Simulation summary

monoclinic Au3Pd6Zn (space group P21/m) | r²SCAN | ΔH_f: -0.20 eV/atom
tetragonal GaInSn (space group I4mm) | r²SCAN | ΔH_f: 0.14 eV/atom
monoclinic C8H4Cu3N7 (space group C2/c) | r2SCAN+rVV10 | ΔH_f: 0.15 eV/atom
cubic InNbV4 (space group F-43m) | r²SCAN | ΔH_f: 0.03 eV/atom